Computed values

According to HSE06 ΔSCF on r²SCAN geometries, Li(Ga)-Li(i) in wurtzite GaN (space group P63mc) (charge -1, atom: Li with 4 N at 1.85 to 2.23 Å and 1 Li at 1.92 Å, part of the defect) (remark: such values missed their lab check, which had only other elements) has a Li 1s core-level binding energy shift relative to substitutional Li on the Ga site in charge state -2 of 1.12 eV.